Relaxed structures from a DFT study of interstitial O near the interface of SiO2 on Si0.75Ge0.25(001) strained to Si

They can include metastable forms and reference structures, such as a clean host or a free molecule. Learned potentials proposed many of the starting structures, and made any amorphous part.

A periodic cell (Ge20H6O70Si113, charge -2), relaxed in r2SCAN:
209
Lattice="10.8886 0 0 0 10.8886 0 0.5327 0.1803 30.2467" pbc="T T T"
O 2.805 8.2 0.123
O 8.333 2.691 0.223
Si 1.659 7.1 0.598
Si 3.936 9.314 0.612
Si 1.298 1.295 0.723
Si 4.409 4.113 0.654
Si 9.147 9.102 0.743
Si 7.25 1.563 0.768
Si 9.438 3.775 0.816
Si 7.459 7.383 0.751
Si 2.818 5.417 1.854
Si 8.322 5.514 1.945
Si 5.575 8.202 1.922
Si 2.857 0.045 1.958
Si 0.097 8.2 1.96
Si 5.691 2.771 2.067
Si 8.29 10.843 2.088
Si 0.051 2.637 2.168
Si 4.237 1.394 3.349
Si 1.498 4.09 3.342
Si 4.21 6.784 3.262
Si 1.503 9.544 3.311
Si 7.016 4.151 3.406
Si 9.711 6.775 3.357
Si 6.826 9.558 3.393
Si 9.606 1.304 3.49
Si 8.275 8.159 4.639
Si 2.881 2.76 4.715
Si 2.849 8.145 4.66
Ge 5.564 0.057 4.84
Si 8.287 2.729 4.794
Ge 5.539 5.448 4.751
Ge 0.181 5.463 4.81
Ge 0.155 10.845 4.757
Si 9.619 9.478 6.006
Ge 1.514 1.385 6.146
Si 9.669 4.045 6.143
Si 4.145 9.502 6.102
Si 4.191 4.076 6.173
Ge 6.956 6.848 6.156
Ge 1.471 6.964 6.246
Ge 7.061 1.336 6.301
Si 5.565 2.732 7.53
Si 8.29 5.368 7.502
Si 2.846 5.46 7.523
Si 5.484 8.177 7.509
Si 2.846 10.86 7.525
Si 11.006 2.721 7.553
Si 10.753 8.319 7.693
Si 8.465 10.618 7.718
O 9.402 9.281 8.647
Si 4.165 1.399 8.857
Si 9.655 1.374 8.936
Si 1.533 4.048 8.88
Si 6.92 4.074 8.906
Si 9.661 6.62 8.898
Si 4.198 6.798 8.915
Si 1.488 9.529 8.908
Si 6.742 9.543 8.913
Si 8.496 8.363 9.945
Si 8.296 2.744 10.286
Si 2.906 2.763 10.276
Ge 11.02 5.314 10.301
Ge 5.641 5.504 10.325
Si 2.853 8.192 10.269
Ge 5.435 10.926 10.3
Ge 11.051 10.911 10.351
Ge 7.128 6.973 11.609
Ge 1.574 1.409 11.718
Ge 6.884 1.402 11.692
Si 9.637 4.037 11.744
Si 4.256 4.103 11.68
Ge 1.503 6.78 11.662
Si 4.14 9.547 11.722
Si 9.616 9.488 11.661
Si 10.932 8.095 13.01
Si 5.587 8.211 12.974
Si 8.222 10.816 12.991
Si 11.041 2.715 13.082
Si 2.918 5.436 13.065
Si 8.309 5.457 13.079
Si 5.543 2.786 13.156
Si 2.856 10.904 13.168
Si 9.6 1.278 14.267
Si 1.409 9.42 14.328
Si 1.558 4.07 14.42
Si 4.275 6.899 14.363
Si 6.867 9.524 14.428
Si 6.989 4.137 14.496
Si 9.643 6.787 14.499
Si 4.195 1.424 14.569
Si 10.889 10.738 15.598
Si 8.373 2.651 15.714
Si 2.809 8.158 15.709
Ge 11.094 5.422 15.834
Ge 5.766 5.735 15.833
Si 8.276 8.223 15.799
Si 3.03 2.978 15.948
Ge 5.588 10.922 15.916
O 1.073 0.869 16.317
Si 10.081 3.617 16.987
Si 4.21 4.608 17.084
Si 1.821 6.578 17.134
Si 3.96 9.616 17.1
Si 9.413 9.752 17.106
Si 7.306 1.158 17.164
Si 0.814 2.006 17.438
O 2.322 2.617 17.455
Ge 6.937 7.179 17.489
O 3.032 5.606 17.676
O 8.371 10.901 17.687
H 3.041 10.526 17.841
O 5.018 3.981 18.362
H 9.67 3.966 18.362
O 9.991 8.968 18.441
O 6.808 2.005 18.48
O 1.118 7.217 18.467
Si 5.348 8.565 18.603
O 11.217 1.218 18.776
Si 6.323 3.411 19.109
O 7.551 4.478 19.166
O 9.596 6.415 19.208
Si 10.635 7.672 19.174
Si 8.006 6.039 19.367
O 5.946 9.852 19.471
O 4.764 7.541 19.77
Si 10.921 1.245 20.352
O 5.847 3.129 20.619
O 9.329 1.186 20.717
O 11.037 8.136 20.68
O 0.662 2.611 20.917
O 4.648 0.802 21.022
O 7.741 6.345 20.965
Si 5.64 10.418 20.955
O 0.695 10.786 20.984
O 3.255 2.981 21.246
Si 4.567 7.684 21.37
Si 4.718 2.36 21.465
O 1.589 4.98 21.634
Si 10.927 9.444 21.617
O 7.033 10.911 21.59
O 3.041 7.284 21.729
Si 8.592 0.267 21.84
Si 1.78 3.359 21.798
O 4.93 9.213 21.791
O 9.347 9.723 21.875
O 5.519 6.687 22.209
Si 7.02 6.127 22.399
Si 2.332 6.087 22.551
O 6.998 4.567 22.866
O 5.207 2.545 23.003
O 0.78 9.176 23.021
O 8.747 0.989 23.272
O 1.526 2.845 23.306
O 3.475 5.258 23.344
O 7.712 6.984 23.59
O 1.341 6.702 23.663
Si 6.21 3.518 23.829
H 1.983 3.259 24.047
Si 0.666 8.071 24.19
O 10.022 7.75 24.495
Si 8.095 1.219 24.724
O 7.211 2.576 24.677
O 5.35 4.387 24.891
Si 3.924 5.133 24.883
Si 8.579 7.228 24.935
O 7.189 10.809 25.125
O 2.756 4.209 25.533
O 1.367 8.621 25.517
O 4.039 6.59 25.556
O 9.324 1.443 25.747
O 8.709 5.82 25.736
O 7.955 8.38 25.896
O 5.439 8.84 25.941
Si 6.883 9.573 26.145
H 2.834 10.603 26.071
O 0.759 2.703 26.376
Si 4.546 7.674 26.654
Si 2.147 9.452 26.668
Si 2.034 3.582 26.843
Si 10.159 2.247 26.871
O 9.354 3.622 27.193
Si 8.967 5.201 27.216
O 3.252 8.416 27.285
O 3.115 2.635 27.57
O 5.281 4.169 27.642
O 6.932 10.214 27.631
O 1.624 4.814 27.787
O 5.409 6.844 27.75
O 1.093 9.986 27.767
O 5.364 1.46 27.95
O 10.184 6.051 27.891
O 7.599 5.364 28.048
O 10.355 1.206 28.096
Si 4.568 2.834 28.254
Si 6.018 5.454 28.337
Si 6.146 0.248 28.716
Si 0.573 5.55 28.775
Si 11.028 10.787 28.81
O 9.921 9.763 29.4
O 1.377 6.744 29.497
O 5.094 10.188 29.493
H 7.711 7.341 29.557
O 7.205 0.957 29.691
O 4.431 3.128 29.834
O 10.889 4.452 29.796
O 5.761 5.372 29.933
H 2.347 2.417 29.971
O 0.978 0.367 30.095

A periodic cell (Ge20H6O70Si113, charge -2), relaxed in r2SCAN:
209
Lattice="10.8886 0 0 0 10.8886 0 0.5327 0.1803 30.2467" pbc="T T T"
O 2.832 8.222 0.133
O 8.345 2.734 0.24
Si 4.421 4.134 0.647
Si 1.675 7.13 0.601
Si 3.952 9.345 0.633
Si 1.318 1.312 0.695
Si 7.457 7.424 0.731
Si 9.143 9.132 0.727
Si 7.263 1.599 0.779
Si 9.455 3.808 0.842
Si 2.837 5.439 1.849
Si 8.332 5.576 1.94
Si 0.097 8.238 1.944
Si 5.6 8.238 1.939
Si 2.852 0.075 1.963
Si 5.698 2.805 2.072
Si 8.304 10.87 2.091
Si 0.08 2.633 2.161
Si 4.246 1.417 3.344
Si 1.528 4.089 3.322
Si 4.214 6.821 3.255
Si 1.47 9.584 3.307
Si 7.011 4.239 3.373
Si 9.716 6.839 3.369
Si 6.863 9.583 3.421
Si 9.638 1.304 3.496
Si 2.886 8.243 4.615
Si 2.91 2.786 4.723
Si 8.337 2.829 4.689
Si 8.317 8.21 4.716
Ge 0.161 5.436 4.757
Ge 5.562 5.529 4.767
Ge 0.147 10.844 4.832
Ge 5.483 10.885 4.836
Ge 6.963 1.491 6.093
Ge 1.573 6.874 6.099
Ge 1.576 1.379 6.161
Si 9.697 4.045 6.154
Si 4.232 4.127 6.161
Ge 6.989 6.894 6.204
Si 4.247 9.343 6.209
Si 9.64 9.497 6.195
Si 8.346 0.092 7.473
Si 0.182 2.737 7.541
Si 5.563 2.758 7.537
Si 8.352 5.401 7.505
Si 2.918 5.51 7.529
Si 0.147 8.158 7.53
Si 2.921 10.828 7.501
Si 5.896 8.227 7.865
Si 6.21 10.49 8.178
Si 4.198 1.378 8.863
Si 9.668 1.4 8.893
Si 1.564 4.093 8.871
Si 6.949 4.095 8.895
Si 9.756 6.703 8.871
Si 4.262 6.88 8.912
Si 1.502 9.534 8.876
O 7.062 8.112 9.155
Si 8.26 7.855 10.21
Si 2.863 2.728 10.256
Si 8.296 2.742 10.282
Ge 5.547 5.408 10.32
Ge 11.06 5.353 10.291
Si 2.862 8.205 10.272
Ge 10.965 10.835 10.278
Ge 5.483 0.078 10.371
Si 9.477 9.426 11.536
Ge 1.524 1.334 11.668
Ge 6.894 1.441 11.743
Si 4.191 4.032 11.705
Si 9.667 4.026 11.711
Ge 1.524 6.794 11.677
Si 4.174 9.53 11.719
Ge 6.982 6.686 11.816
Si 10.868 8.09 12.947
Si 5.566 8.185 13.019
Si 8.21 10.793 12.971
Si 11.039 2.671 13.053
Si 2.909 5.419 13.078
Si 2.842 10.864 13.14
Si 5.516 2.772 13.191
Si 8.346 5.326 13.176
Si 9.595 1.245 14.25
Si 1.364 9.4 14.289
Si 1.547 4.034 14.407
Si 4.258 6.861 14.394
Si 6.872 9.505 14.433
Si 9.644 6.773 14.498
Si 4.166 1.388 14.566
Si 6.955 4.073 14.564
Si 10.876 10.72 15.595
Si 8.359 2.584 15.725
Si 2.764 8.134 15.69
Ge 11.085 5.388 15.824
Si 8.271 8.198 15.805
Si 3.022 2.955 15.944
Ge 5.764 5.717 15.869
Ge 5.565 10.891 15.915
O 1.067 0.841 16.318
Si 10.062 3.586 16.976
Si 4.199 4.58 17.096
Si 1.806 6.547 17.132
Si 3.926 9.584 17.086
Si 9.404 9.729 17.11
Si 7.287 1.116 17.182
Si 0.803 1.984 17.432
O 2.309 2.602 17.45
Ge 6.931 7.174 17.506
O 3.02 5.583 17.678
O 8.342 10.852 17.707
H 3.023 10.504 17.834
H 9.645 3.937 18.349
O 4.995 3.945 18.378
O 9.992 8.945 18.439
O 6.799 1.984 18.487
O 1.106 7.187 18.465
Si 5.322 8.551 18.599
O 11.207 1.207 18.774
Si 6.312 3.39 19.118
O 7.533 4.467 19.168
O 9.588 6.394 19.211
Si 10.629 7.649 19.178
Si 7.997 6.025 19.376
O 5.9 9.854 19.457
O 4.749 7.527 19.769
Si 10.919 1.232 20.351
O 5.849 3.109 20.632
O 9.329 1.173 20.716
O 11.03 8.121 20.681
O 0.665 2.595 20.919
O 4.641 0.791 21.046
O 7.74 6.337 20.973
Si 5.628 10.406 20.954
O 0.697 10.771 20.974
O 3.255 2.974 21.259
Si 4.557 7.67 21.37
Si 4.716 2.349 21.483
O 1.583 4.969 21.633
Si 10.931 9.433 21.616
O 7.035 10.882 21.569
O 3.029 7.276 21.729
Si 8.589 0.256 21.839
Si 1.777 3.349 21.803
O 4.927 9.197 21.791
O 9.354 9.718 21.887
O 5.51 6.67 22.203
Si 7.013 6.122 22.406
Si 2.322 6.078 22.551
O 6.999 4.561 22.869
O 5.208 2.54 23.019
O 0.797 9.168 23.014
O 8.726 0.993 23.263
O 1.518 2.841 23.313
O 3.47 5.257 23.342
O 7.69 6.984 23.602
O 1.326 6.689 23.66
Si 6.21 3.519 23.839
H 1.97 3.26 24.054
Si 0.66 8.065 24.184
O 10.007 7.766 24.465
Si 8.103 1.231 24.728
O 7.213 2.584 24.69
O 5.349 4.397 24.891
Si 3.927 5.15 24.88
Si 8.575 7.238 24.934
O 7.206 10.82 25.144
O 2.756 4.242 25.542
O 4.056 6.615 25.534
O 1.353 8.604 25.519
O 9.349 1.465 25.727
O 8.73 5.833 25.735
O 7.96 8.387 25.904
O 5.448 8.864 25.95
H 2.826 10.593 26.032
Si 6.895 9.586 26.163
O 0.775 2.725 26.378
Si 4.554 7.69 26.647
Si 2.143 9.451 26.652
Si 10.173 2.266 26.864
Si 2.05 3.599 26.852
O 9.363 3.636 27.191
Si 8.985 5.217 27.218
O 3.254 8.424 27.275
O 3.141 2.647 27.555
O 5.306 4.182 27.635
O 5.415 6.855 27.739
O 1.097 10.001 27.75
O 6.949 10.223 27.651
O 1.646 4.817 27.815
O 5.388 1.475 27.948
O 10.208 6.059 27.892
O 7.616 5.39 28.045
O 10.362 1.223 28.086
Si 4.59 2.849 28.248
Si 6.034 5.47 28.331
Si 6.166 0.271 28.73
Si 0.593 5.57 28.789
Si 11.037 10.804 28.796
O 9.924 9.787 29.384
O 1.398 6.774 29.495
H 7.699 7.376 29.54
O 5.109 10.223 29.514
O 7.224 0.991 29.699
O 4.445 3.147 29.826
O 10.908 4.488 29.825
H 2.356 2.429 29.934
O 5.773 5.391 29.925
O 0.993 0.38 30.077

A periodic cell (Ge20H6O70Si113), relaxed in r2SCAN:
209
Lattice="10.8886 0 0 0 10.8886 0 0.5327 0.1803 30.2467" pbc="T T T"
O 2.845 8.179 0.143
O 8.355 2.689 0.24
Si 4.429 4.095 0.617
Si 1.688 7.083 0.584
Si 3.965 9.303 0.618
Si 1.311 1.256 0.689
Si 7.273 1.547 0.747
Si 7.491 7.346 0.728
Si 9.172 9.068 0.713
Si 9.472 3.757 0.826
Si 2.847 5.394 1.825
Si 0.123 8.182 1.95
Si 5.627 8.183 1.908
Si 2.851 0.022 1.96
Si 5.705 2.753 2.039
Si 8.351 5.501 1.954
Si 8.314 10.807 2.055
Si 0.082 2.581 2.157
Si 4.263 6.753 3.216
Si 4.243 1.384 3.314
Si 1.54 4.043 3.291
Si 1.495 9.533 3.33
Si 7.026 4.131 3.383
Si 9.729 6.785 3.361
Si 6.883 9.526 3.394
Si 9.644 1.219 3.468
Si 2.945 8.16 4.592
Si 2.905 2.741 4.7
Si 8.333 2.683 4.713
Ge 0.18 5.38 4.725
Ge 5.572 5.442 4.736
Si 8.328 8.165 4.702
Ge 0.136 10.788 4.835
Ge 5.538 10.89 4.779
Ge 1.646 6.795 6.034
Ge 1.544 1.364 6.131
Si 9.709 3.954 6.08
Si 4.229 4.062 6.14
Si 4.188 9.475 6.133
Ge 6.965 1.383 6.17
Ge 6.99 6.824 6.155
Si 9.633 9.437 6.202
Si 8.354 5.293 7.4
Si 0.253 8.104 7.417
Si 0.152 2.692 7.54
Si 5.577 2.749 7.542
Si 2.909 5.428 7.525
Si 5.575 8.189 7.548
Si 2.861 10.853 7.524
Si 8.303 10.858 7.57
Si 9.867 6.573 8.613
Si 4.143 1.43 8.856
Si 9.643 1.368 8.916
Si 1.535 4.055 8.873
Si 6.977 4.087 8.89
Si 4.213 6.832 8.911
Si 1.482 9.494 8.877
Si 6.79 9.666 8.941
O 8.827 7.601 9.305
Ge 5.426 0.125 10.309
Si 8.301 2.748 10.294
Si 2.87 2.763 10.28
Ge 11.038 5.371 10.262
Ge 5.596 5.461 10.291
Si 2.854 8.206 10.277
Ge 10.985 10.85 10.293
Si 8.041 8.426 10.446
Ge 1.506 1.389 11.68
Ge 6.868 1.461 11.724
Si 4.214 4.104 11.696
Si 9.634 4.091 11.702
Ge 1.49 6.818 11.667
Si 4.125 9.597 11.705
Si 9.572 9.57 11.744
Ge 6.892 6.87 11.793
Si 10.908 8.122 13.021
Si 11.009 2.746 13.054
Si 2.888 5.466 13.073
Si 8.316 5.463 13.113
Si 5.48 8.275 13.066
Si 8.187 10.903 13.06
Si 5.517 2.823 13.183
Si 2.82 10.931 13.155
Si 9.574 1.359 14.307
Si 1.381 9.456 14.335
Si 1.536 4.079 14.409
Si 4.202 6.921 14.422
Si 6.957 4.173 14.528
Si 9.628 6.822 14.521
Si 6.847 9.559 14.465
Si 4.163 1.444 14.573
Si 10.863 10.786 15.603
Si 2.755 8.199 15.747
Si 8.346 2.708 15.763
Ge 11.078 5.43 15.83
Si 8.252 8.245 15.823
Ge 5.74 5.777 15.857
Ge 5.548 10.949 15.938
Si 3.006 3 15.952
O 1.06 0.911 16.305
Si 10.069 3.652 17.025
Si 4.187 4.626 17.095
Si 1.789 6.595 17.149
Si 3.927 9.644 17.133
Si 9.398 9.783 17.119
Si 7.273 1.186 17.186
Si 0.796 2.024 17.455
O 2.302 2.647 17.454
Ge 6.916 7.205 17.512
O 3.009 5.629 17.668
O 8.343 10.926 17.675
H 3.008 10.568 17.854
O 4.995 3.991 18.358
H 9.687 4.032 18.397
O 9.981 8.993 18.436
O 6.774 2.019 18.498
O 1.08 7.22 18.472
Si 5.326 8.587 18.63
O 11.192 1.215 18.769
Si 6.294 3.43 19.129
O 7.526 4.494 19.149
O 9.562 6.445 19.201
Si 10.608 7.694 19.191
Si 7.983 6.048 19.386
O 5.932 9.876 19.472
O 4.76 7.549 19.779
Si 10.907 1.254 20.356
O 5.817 3.162 20.633
O 9.317 1.193 20.718
O 11.018 8.156 20.685
O 0.651 2.63 20.886
O 4.644 0.82 21.02
O 7.722 6.344 20.975
Si 5.632 10.435 20.969
O 0.691 10.799 20.982
O 3.235 2.983 21.262
Si 4.559 7.692 21.386
Si 4.699 2.371 21.484
O 1.577 4.993 21.618
Si 10.926 9.463 21.632
O 7.029 10.915 21.594
O 3.032 7.291 21.728
Si 1.755 3.373 21.792
O 4.921 9.225 21.792
Si 8.586 0.28 21.853
O 9.348 9.741 21.895
O 5.512 6.698 22.223
Si 7.008 6.125 22.418
Si 2.321 6.09 22.546
O 6.987 4.564 22.875
O 5.201 2.543 23.016
O 0.795 9.186 23.023
O 8.735 1.012 23.278
O 1.47 2.861 23.295
O 3.464 5.256 23.335
O 7.712 6.976 23.603
O 1.332 6.701 23.659
Si 6.203 3.516 23.843
H 1.937 3.256 24.039
Si 0.67 8.075 24.187
O 10.022 7.771 24.487
Si 8.086 1.222 24.735
O 7.198 2.576 24.701
O 5.34 4.392 24.897
Si 3.911 5.133 24.873
Si 8.592 7.226 24.936
O 7.192 10.802 25.133
O 2.746 4.205 25.526
O 1.376 8.612 25.518
O 4.023 6.588 25.554
O 8.749 5.818 25.738
O 9.316 1.436 25.763
O 7.962 8.366 25.909
O 5.445 8.829 25.932
Si 6.888 9.558 26.139
H 2.848 10.601 26.055
O 0.764 2.684 26.378
Si 4.546 7.668 26.643
Si 2.164 9.45 26.652
Si 2.038 3.566 26.831
Si 10.163 2.237 26.874
O 9.371 3.616 27.215
Si 8.984 5.194 27.215
O 3.266 8.421 27.291
O 3.124 2.62 27.557
O 5.295 4.154 27.636
O 6.933 10.185 27.638
O 5.407 6.835 27.746
O 1.635 4.787 27.798
O 1.115 9.986 27.762
O 5.378 1.446 27.946
O 10.191 6.036 27.926
O 7.61 5.364 28.039
O 10.36 1.199 28.11
Si 4.577 2.82 28.231
Si 6.028 5.446 28.312
Si 6.163 0.239 28.704
Si 0.594 5.535 28.777
Si 11.036 10.77 28.79
O 9.935 9.73 29.382
O 1.402 6.735 29.496
H 7.737 7.289 29.542
O 5.114 10.204 29.525
O 7.232 0.949 29.678
O 4.435 3.109 29.821
O 10.94 4.453 29.84
H 2.364 2.369 29.935
O 5.78 5.359 29.919
O 0.967 0.324 30.108

A periodic cell (Ge20H6O70Si113), relaxed in r2SCAN:
209
Lattice="10.8886 0 0 0 10.8886 0 0.5327 0.1803 30.2467" pbc="T T T"
O 2.796 8.193 0.106
O 8.327 2.681 0.201
Si 4.407 4.113 0.619
Si 1.649 7.096 0.56
Si 3.928 9.31 0.563
Si 1.286 1.286 0.682
Si 7.245 1.554 0.732
Si 7.444 7.368 0.725
Si 9.138 9.097 0.712
Si 9.437 3.765 0.771
Si 2.816 5.418 1.837
Si 2.859 0.046 1.912
Si 8.31 5.492 1.907
Si 0.094 8.199 1.931
Si 5.554 8.194 1.884
Si 5.687 2.767 2.042
Si 0.055 2.641 2.132
Si 8.292 10.845 2.064
Si 4.205 6.775 3.244
Si 4.223 1.402 3.311
Si 1.507 4.079 3.31
Si 9.705 6.758 3.295
Si 1.511 9.551 3.265
Si 6.81 9.554 3.332
Si 7 4.145 3.383
Si 9.613 1.309 3.455
Si 8.244 8.127 4.564
Si 2.87 2.749 4.714
Ge 5.547 5.459 4.738
Si 2.855 8.177 4.651
Ge 0.18 10.862 4.719
Si 8.311 2.732 4.785
Ge 0.137 5.437 4.767
Ge 5.535 10.907 4.794
Si 9.609 9.461 5.858
Si 4.197 4.084 6.135
Ge 6.961 6.854 6.142
Si 4.156 9.501 6.123
Ge 1.512 1.382 6.159
Ge 6.978 1.357 6.211
Si 9.665 4.057 6.163
Ge 1.489 6.888 6.156
Si 8.3 5.409 7.513
Si 5.527 8.191 7.52
Si 2.869 10.875 7.53
Si 5.568 2.741 7.589
Si 11.019 2.744 7.556
Si 2.852 5.47 7.581
Si 10.711 8.431 7.757
Si 8.564 10.601 7.756
O 9.634 9.514 8.526
Si 4.173 1.39 8.89
Si 1.523 4.058 8.911
Si 6.949 4.096 8.919
Si 9.626 6.707 8.927
Si 4.222 6.827 8.929
Si 1.562 9.53 8.93
Si 6.833 9.516 8.937
Si 9.658 1.444 8.956
Si 8.277 8.145 10.245
Si 2.883 2.74 10.308
Si 8.306 2.783 10.329
Ge 11.013 5.371 10.307
Ge 5.589 5.452 10.326
Si 2.892 8.2 10.315
Ge 5.492 10.919 10.305
Ge 11.04 10.898 10.331
Si 9.606 9.477 11.648
Ge 1.548 1.383 11.743
Ge 6.901 1.415 11.714
Si 4.228 4.075 11.712
Ge 1.516 6.796 11.686
Si 4.172 9.572 11.743
Si 9.663 4.066 11.764
Ge 6.988 6.839 11.752
Si 10.937 8.11 13.026
Si 5.564 8.237 13.047
Si 8.236 10.821 13.003
Si 11.048 2.723 13.104
Si 2.914 5.437 13.091
Si 8.339 5.435 13.147
Si 5.548 2.784 13.182
Si 2.866 10.911 13.19
Si 9.605 1.285 14.282
Si 1.419 9.427 14.345
Si 1.561 4.071 14.447
Si 4.264 6.89 14.405
Si 6.984 4.129 14.539
Si 9.66 6.808 14.532
Si 6.894 9.536 14.459
Si 4.202 1.426 14.594
Si 10.9 10.751 15.615
Si 8.381 2.648 15.74
Si 2.804 8.161 15.734
Si 8.29 8.232 15.833
Ge 11.099 5.422 15.86
Ge 5.773 5.742 15.867
Ge 5.595 10.925 15.937
Si 3.038 2.981 15.974
O 1.085 0.9 16.299
Si 10.088 3.617 17.015
Si 4.215 4.609 17.115
Si 3.962 9.621 17.113
Si 9.432 9.763 17.137
Si 7.311 1.16 17.191
Si 1.823 6.581 17.164
Si 0.824 2.003 17.458
O 2.331 2.621 17.473
Ge 6.948 7.187 17.513
O 3.036 5.61 17.689
O 8.38 10.906 17.697
H 3.037 10.544 17.828
O 5.024 3.98 18.38
H 9.666 3.973 18.382
O 6.809 2.009 18.492
O 1.122 7.224 18.486
O 10.007 8.974 18.459
Si 5.348 8.573 18.621
O 0.331 1.185 18.767
Si 6.329 3.413 19.136
O 7.557 4.48 19.165
O 9.602 6.42 19.208
Si 10.642 7.676 19.205
Si 8.018 6.035 19.386
O 5.944 9.863 19.47
O 4.759 7.541 19.765
Si 10.93 1.234 20.352
O 5.856 3.129 20.64
O 9.338 1.178 20.707
O 11.039 8.136 20.705
O 0.674 2.613 20.877
O 4.653 0.804 21.03
O 7.746 6.347 20.972
Si 5.643 10.42 20.966
O 0.709 10.784 20.993
O 3.261 2.985 21.243
Si 4.561 7.681 21.371
Si 4.717 2.359 21.481
O 1.587 4.981 21.617
Si 10.938 9.45 21.642
O 7.043 10.904 21.587
O 3.034 7.286 21.721
Si 8.599 0.271 21.842
Si 1.778 3.361 21.779
O 4.935 9.208 21.788
O 9.359 9.732 21.898
O 5.511 6.673 22.194
Si 7.012 6.122 22.403
Si 2.329 6.083 22.54
O 7 4.564 22.867
O 5.204 2.545 23.018
O 0.794 9.177 23.043
O 8.744 1.016 23.262
O 1.506 2.84 23.282
O 3.477 5.255 23.329
O 7.688 6.99 23.592
O 1.344 6.692 23.661
Si 6.212 3.521 23.836
H 1.975 3.24 24.023
Si 0.663 8.055 24.193
O 10.016 7.729 24.476
Si 8.089 1.223 24.715
O 7.208 2.581 24.693
O 5.354 4.4 24.893
Si 3.922 5.133 24.867
Si 8.572 7.224 24.924
O 7.187 10.805 25.102
O 2.76 4.196 25.515
O 1.341 8.587 25.543
O 4.023 6.586 25.553
O 8.692 5.812 25.727
O 9.315 1.428 25.751
O 7.962 8.378 25.893
O 5.441 8.835 25.922
H 2.806 10.595 26.039
Si 6.885 9.568 26.116
O 0.753 2.696 26.362
Si 4.543 7.676 26.635
Si 2.141 9.443 26.655
Si 2.029 3.576 26.814
Si 10.154 2.242 26.857
O 9.353 3.617 27.195
Si 8.955 5.193 27.199
O 3.261 8.427 27.283
O 3.099 2.632 27.568
O 5.269 4.171 27.639
O 6.932 10.212 27.608
O 5.406 6.85 27.742
O 1.621 4.812 27.76
O 1.109 9.983 27.782
O 5.359 1.465 27.942
O 10.167 6.05 27.886
O 10.357 1.209 28.097
O 7.595 5.355 28.051
Si 4.554 2.835 28.234
Si 6.013 5.458 28.313
Si 6.141 0.243 28.677
Si 0.567 5.543 28.736
Si 11.02 10.783 28.79
O 9.907 9.753 29.381
O 1.368 6.734 29.48
H 7.704 7.331 29.531
O 5.088 10.181 29.461
O 7.19 0.935 29.684
O 4.415 3.124 29.826
O 10.902 4.448 29.778
H 2.326 2.394 29.916
O 5.754 5.377 29.921
O 0.935 0.347 30.116
